vdW-DF2 predicts that Ag1 K1 O2 [Cmcm] (remark: doubtful: it relaxed to a cell whose proportions differ from the given one's by over 8%) has an energy relative to the Pmmm structure of 12.25 meV/atom.
MACE-MPA-0 (machine-learned potential) predicts that Br1 Cs1 I2 Sn1 [Pmmm] (initial structure: P21/m) has an energy relative to the Pmmm structure of 0.000 meV/atom.